{"compound": "Mn", "space_group": "I-43m", "system": "(211) surface, ending in 6 Mn over 2 Mn and, on the other side, ending in Mn over 3 Mn", "method": "DFT-r2SCAN", "averaged surface energy E_surf [J/m^2]": 1.58, "mean surface stress (fxx + fyy)/2 (tension positive) [N/m]": 1.5}
{"compound": "Ba3Sc2Cr2As2O5", "space_group": "I4/mmm, tetragonal", "system": "(001) facet, outermost layer As, subsurface 2 Cr and, on the other side, outermost layer Ba, subsurface 2 O", "method": "DFT-r2SCAN", "averaged surface energy E_surf [J/m^2]": 1.15, "mean surface stress (fxx + fyy)/2 (tension positive) [N/m]": -0.8}
{"compound": "γ-germanium nitride", "space_group": "Fd-3m, cubic", "system": "(100) facet, outermost layer half a plane of Ge, subsurface Ge2N4", "method": "DFT-r2SCAN", "averaged surface energy E_surf [J/m^2]": 2.00, "filled surface-state level above Ev [eV]": 0.33, "unoccupied surface-state position below the conduction band edge [eV]": 2.20, "mean surface stress (fxx + fyy)/2 (tension positive) [N/m]": 0.8}
{"compound": "Ba14Cu2In4N7", "space_group": "P2/m", "system": "(001) surface, ending in half a plane of In over In and, on the other side, ending in half a plane of In over 2 Ba", "method": "r2SCAN+rVV10", "averaged surface energy E_surf [J/m^2]": 0.61, "mean surface stress (fxx + fyy)/2 (tension positive) [N/m]": 0.2}
{"compound": "C8H12CoN2O4S", "space_group": "Pmc2_1, orthorhombic", "system": "(100) facet, outermost layer O, subsurface CoSO2 and, on the other side, outermost layer H, subsurface N", "method": "r2SCAN+rVV10", "averaged surface energy E_surf [J/m^2]": 0.56, "mean surface stress (fxx + fyy)/2 (tension positive) [N/m]": 0.6}
{"compound": "Nb5Ge3", "space_group": "I4/mcm", "system": "(110) surface, ending in 2 Ge over 2 Nb and, on the other side, ending in 2 Nb over Ge", "method": "DFT-r2SCAN", "averaged surface energy E_surf [J/m^2]": 2.31, "mean surface stress (fxx + fyy)/2 (tension positive) [N/m]": 2.9}
{"compound": "Mg4Rh3Cu", "space_group": "I4/mmm, tetragonal", "system": "(001) facet, outermost layer 2 Mg, subsurface 2 Rh and, on the other side, outermost layer RhCu, subsurface 2 Mg", "method": "DFT-r2SCAN", "averaged surface energy E_surf [J/m^2]": 1.61, "mean surface stress (fxx + fyy)/2 (tension positive) [N/m]": 0.7}
{"compound": "VAu2", "space_group": "Immm, orthorhombic", "system": "(011) facet, outermost layer V, subsurface Au and, on the other side, outermost layer Au, subsurface Au", "method": "DFT-r2SCAN", "averaged surface energy E_surf [J/m^2]": 1.75, "mean surface stress (fxx + fyy)/2 (tension positive) [N/m]": 0.7}
{"compound": "Y3TaO7", "space_group": "Cmcm, orthorhombic", "system": "(110) facet, outermost layer half a plane of O, subsurface 2 O and Y and, on the other side, outermost layer half a plane of O, subsurface 3 O", "method": "DFT-r2SCAN", "averaged surface energy E_surf [J/m^2]": 1.15, "mean surface stress (fxx + fyy)/2 (tension positive) [N/m]": 1.9}
{"compound": "Ba5V5O14", "space_group": "P-3m1", "system": "(01-11) surface, ending in Ba over Ba and O and, on the other side, ending in Ba over O", "method": "DFT-r2SCAN", "averaged surface energy E_surf [J/m^2]": 0.90, "mean surface stress (fxx + fyy)/2 (tension positive) [N/m]": 0.7}
{"compound": "Ca6Sn2Ge", "space_group": "P-62m, hexagonal", "system": "(11-21) facet, outermost layer CaGe, subsurface Ca and, on the other side, outermost layer 2 Sn, subsurface 2 Ca", "method": "DFT-r2SCAN", "averaged surface energy E_surf [J/m^2]": 0.72, "mean surface stress (fxx + fyy)/2 (tension positive) [N/m]": 0.3}
{"compound": "AgHg2AlTe4", "space_group": "I-42m", "system": "(110) surface, ending in AgAlTe2 over Te and, on the other side, ending in Te over 2 Hg", "method": "r2SCAN+rVV10", "averaged surface energy E_surf [J/m^2]": 0.35, "mean surface stress (fxx + fyy)/2 (tension positive) [N/m]": 0.4}
{"compound": "SrCa2LaAu4", "space_group": "R-3m, rhombohedral", "system": "(01-12) facet, outermost layer 2 Ca, subsurface 2 Au and, on the other side, outermost layer 2 Au, subsurface SrLa", "method": "DFT-r2SCAN", "averaged surface energy E_surf [J/m^2]": 0.76, "mean surface stress (fxx + fyy)/2 (tension positive) [N/m]": 0.7}
{"compound": "Sc2MgGa2", "space_group": "P4/mbm, tetragonal", "system": "(100) facet, outermost layer Mg, subsurface Ga and, on the other side, outermost layer Ga, subsurface Sc", "method": "DFT-r2SCAN", "averaged surface energy E_surf [J/m^2]": 1.44, "mean surface stress (fxx + fyy)/2 (tension positive) [N/m]": 1.2}
{"compound": "Ba3Bi2O7", "space_group": "I4/mmm, tetragonal", "system": "(103) facet, outermost layer O, subsurface Ba and BiO and, on the other side, outermost layer O, subsurface BiO", "method": "DFT-r2SCAN", "averaged surface energy E_surf [J/m^2]": 0.76, "mean surface stress (fxx + fyy)/2 (tension positive) [N/m]": 1.1}
{"compound": "Nb6Co16Si7", "space_group": "Fm-3m, cubic", "system": "(100) facet, outermost layer 4 Si, subsurface Nb and, on the other side, outermost layer Nb, subsurface 4 Co", "method": "DFT-r2SCAN", "averaged surface energy E_surf [J/m^2]": 3.02, "mean surface stress (fxx + fyy)/2 (tension positive) [N/m]": 1.9}
{"compound": "Dy4MgRh", "space_group": "F-43m", "system": "(100) surface, ending in 4 Dy over Dy and 2 Mg and, on the other side, ending in Dy over 2 Mg", "method": "DFT-r2SCAN", "averaged surface energy E_surf [J/m^2]": 1.18, "mean surface stress (fxx + fyy)/2 (tension positive) [N/m]": 0.5}
{"compound": "Ir2Al9", "space_group": "P21/c", "system": "(001) surface, ending in Al over 3 Al and, on the other side, ending in Ir over 2 Al", "method": "DFT-r2SCAN", "averaged surface energy E_surf [J/m^2]": 1.57, "mean surface stress (fxx + fyy)/2 (tension positive) [N/m]": 0.8}
{"compound": "Cr5Al8", "space_group": "R3m", "system": "(10-11) surface, ending in Al over 2 Al and, on the other side, ending in Al over 2 Cr", "method": "DFT-r2SCAN", "averaged surface energy E_surf [J/m^2]": 1.45, "mean surface stress (fxx + fyy)/2 (tension positive) [N/m]": 1.2}
{"compound": "A15 Mo3Ge", "space_group": "Pm-3n, cubic", "system": "(100) facet, outermost layer Mo, subsurface Mo2Ge and, on the other side, outermost layer Mo2Ge, subsurface Mo", "method": "DFT-r2SCAN", "averaged surface energy E_surf [J/m^2]": 2.58, "mean surface stress (fxx + fyy)/2 (tension positive) [N/m]": 2.6}
{"compound": "Sc8As4Se3", "space_group": "C2/m, monoclinic", "system": "(010) facet, outermost layer Sc4As2Se, subsurface Sc4As2Se2 and, on the other side, outermost layer Sc4As2Se2, subsurface Sc4As2Se", "method": "DFT-r2SCAN", "averaged surface energy E_surf [J/m^2]": 0.67, "mean surface stress (fxx + fyy)/2 (tension positive) [N/m]": 1.6}
{"compound": "YbOs2Si2", "space_group": "I4/mmm", "system": "(001) surface, ending in Yb over Si and, on the other side, ending in Si over 2 Os", "method": "DFT-r2SCAN", "averaged surface energy E_surf [J/m^2]": 1.64, "mean surface stress (fxx + fyy)/2 (tension positive) [N/m]": 0.0}
{"compound": "BaPd2P2", "space_group": "P4/mmm, tetragonal", "system": "(101) facet, outermost layer Pd, subsurface P and, on the other side, outermost layer P, subsurface BaPd", "method": "DFT-r2SCAN", "averaged surface energy E_surf [J/m^2]": 0.86, "mean surface stress (fxx + fyy)/2 (tension positive) [N/m]": 0.9}
{"compound": "iron dititanate (FeTi2O5)", "space_group": "Cmcm, orthorhombic", "system": "(001) facet, outermost layer O, subsurface Ti and, on the other side, outermost layer FeO, subsurface O", "method": "r2SCAN+U", "averaged surface energy E_surf [J/m^2]": 0.88, "unoccupied surface-state position below the conduction band edge [eV]": 0.22, "mean surface stress (fxx + fyy)/2 (tension positive) [N/m]": 0.2}
{"compound": "Ta4GaC3", "space_group": "P63/mmc", "system": "(0001) surface, ending in Ta over C and, on the other side, ending in Ga over Ta", "method": "DFT-r2SCAN", "averaged surface energy E_surf [J/m^2]": 2.39, "mean surface stress (fxx + fyy)/2 (tension positive) [N/m]": 2.8}
{"compound": "GdPdSb", "space_group": "P6_3mc, hexagonal", "system": "(0001) facet, outermost layer half a plane of Gd, subsurface Pd and, on the other side, outermost layer half a plane of Gd, subsurface Sb", "method": "DFT-r2SCAN", "averaged surface energy E_surf [J/m^2]": 1.26, "mean surface stress (fxx + fyy)/2 (tension positive) [N/m]": 0.1}
{"compound": "Ag2HgSnSe2S2", "space_group": "Fmm2, orthorhombic", "system": "(111) facet, outermost layer half a plane of Hg, subsurface S and, on the other side, outermost layer half a plane of Hg, subsurface Se", "method": "r2SCAN+rVV10", "averaged surface energy E_surf [J/m^2]": 0.41, "mean surface stress (fxx + fyy)/2 (tension positive) [N/m]": 0.0}
{"compound": "La3InB", "space_group": "Pm-3m", "system": "(111) surface, ending in B over La3In and, on the other side, ending in La3In over B", "method": "DFT-r2SCAN", "averaged surface energy E_surf [J/m^2]": 0.96, "mean surface stress (fxx + fyy)/2 (tension positive) [N/m]": 0.5}
{"compound": "LuAuSi", "space_group": "P-6m2, hexagonal", "system": "(10-12) facet, outermost layer Au, subsurface Au and 2 Lu and, on the other side, outermost layer Si, subsurface Si and 2 Lu", "method": "DFT-r2SCAN", "averaged surface energy E_surf [J/m^2]": 1.28, "mean surface stress (fxx + fyy)/2 (tension positive) [N/m]": 0.9}
{"compound": "YTiGe", "space_group": "I4/mmm", "system": "(103) surface, ending in Ti over Ge and, on the other side, ending in Ge over Y2Ti", "method": "DFT-r2SCAN", "averaged surface energy E_surf [J/m^2]": 1.69, "mean surface stress (fxx + fyy)/2 (tension positive) [N/m]": 0.8}
{"compound": "YbPd2Si2", "space_group": "I4/mmm", "system": "(001) surface, ending in half a plane of Si over Yb and, on the other side, ending in half a plane of Si over 2 Pd", "method": "DFT-r2SCAN", "averaged surface energy E_surf [J/m^2]": 1.52, "mean surface stress (fxx + fyy)/2 (tension positive) [N/m]": 1.0}
{"compound": "monoclinic barium iridate", "space_group": "C2/m, monoclinic", "system": "(20-1) facet, outermost layer Ba (out of BaO), subsurface O, 2 O, BaO2 (out of BaO3) and Ir and, on the other side, outermost layer O (out of BaO3), subsurface Ba, O (out of BaO) and IrO2", "method": "DFT-r2SCAN", "averaged surface energy E_surf [J/m^2]": 1.06, "mean surface stress (fxx + fyy)/2 (tension positive) [N/m]": -0.5}